Computed values

formula & symmetry & case & functional & mean binding energy of H in the voids [eV per atom] & swelling on filling with H [%] & H atoms taken up per formula unit & energy above rivals once filled with H [meV per atom] & size of the change of volume for each H atom added [Å³] \\
\hline
Y2InGa2 & P4/mbm & element: H & DFT-r2SCAN & 0.16 & 0.7 & 0.5 & 34 & 1.5 \\